DFT (PBEsol) gives Ti2H5 [R-3m] a net spin moment of 0.00 μ_B/atom.
DFT (PBEsol) predicts that Y2RhHg [Fm-3m] has a net spin moment of 0.00 μ_B/atom.
r²SCAN+rVV10 gives the sodium tantalum niobium oxide NaTa₂Nb₂O₆ [No. 123] a net spin moment of 0.00 μ_B/atom.
r2SCAN meta-GGA gives SrSnN2 [I-42d] a net spin moment of 0.00 μ_B/atom.
r²SCAN+D4 gives AsTeI [No. 62] a net spin moment of 0.00 μ_B/atom.
r²SCAN+U predicts that the actinium cobalt iron oxide Ac₂CoFeO₆ [No. 12] has a net spin moment of 0.50 μ_B/atom.
r2SCAN meta-GGA gives the Na-Li-Sn compound NaLi₅Sn₂ [No. 123] a net spin moment of 0.00 μ_B/atom.
r²SCAN+rVV10 predicts that NaLiTe [P4/nmm] has a net spin moment of 0.00 μ_B/atom.
r²SCAN+rVV10 gives Ba5CaC12O12N12 [R-3] a net spin moment of 0.00 μ_B/atom.
r2SCAN meta-GGA gives Li4(BH4)(NH2)3 [I213] a net spin moment of 0.00 μ_B/atom.
r²SCAN+rVV10 gives Bi3SIBr2 [C2/m] a net spin moment of 0.00 μ_B/atom.
r²SCAN+rVV10 gives Ra₃GeO [No. 62] a net spin moment of 0.00 μ_B/atom.
r2SCAN meta-GGA predicts that the Hf-Zr-Tc compound HfZrTc₄ [No. 216] has a net spin moment of 0.00 μ_B/atom.
r2SCAN meta-GGA gives Mg3InSb3 [C2221] a net spin moment of 0.00 μ_B/atom.
r²SCAN+rVV10 gives the lanthanum osmium iodide La₂Os₂I [No. 187] a net spin moment of 0.00 μ_B/atom.
DFT (PBE) gives the Na-Pt-In compound NaPtIn [No. 189] a net spin moment of 0.00 μ_B/atom.
r2SCAN meta-GGA predicts that the nickel mercury sulfide Ni₃Hg₂S₂ [No. 166] has a net spin moment of 0.00 μ_B/atom.
r2SCAN meta-GGA predicts that Pt4SiH2 [P4/mmm] has a net spin moment of 0.00 μ_B/atom.
r²SCAN+D3 predicts that BaAlSiH [No. 164] has a net spin moment of 0.00 μ_B/atom.
r2SCAN meta-GGA predicts that the calcium palladium hydride CaPd₇H₂ [No. 225] has a net spin moment of 0.00 μ_B/atom.
r2SCAN meta-GGA gives the strontium bismuth aluminum oxide SrBi₂Al₂O₇ [No. 12] a net spin moment of 0.00 μ_B/atom.
r2SCAN meta-GGA gives BaSrSnO4 [Cmc21] a net spin moment of 0.00 μ_B/atom.
rev-vdW-DF2 predicts that AgNb2S4 [P3m1] has a net spin moment of 0.00 μ_B/atom.
DFT (PBEsol) predicts that the tungsten beryllium boride WBeB [No. 187] has a net spin moment of 0.00 μ_B/atom.
r2SCAN meta-GGA predicts that La2Be2GeO7 [P-421m] has a net spin moment of 0.00 μ_B/atom.
rev-vdW-DF2 predicts that BaPo₂ [No. 136] has a net spin moment of 0.00 μ_B/atom.
r2SCAN meta-GGA gives TiNb2B2 [P4/mbm] a net spin moment of 0.00 μ_B/atom.
HSE06+D3 predicts that SbF₃ (antimony trifluoride) [No. 63] has a net spin moment of 0.00 μ_B/atom.
r²SCAN+rVV10 gives LaNiBH [No. 129] (remark: the magnetic order is undecided) a net spin moment of 0.07 μ_B/atom.
r2SCAN meta-GGA gives LaGeB [No. 109] a net spin moment of 0.00 μ_B/atom.
r2SCAN meta-GGA predicts that Cu₃TaTe₃Se [No. 160] has a net spin moment of 0.00 μ_B/atom.
r²SCAN+rVV10 predicts that β-LiPb [No. 221] has a net spin moment of 0.00 μ_B/atom.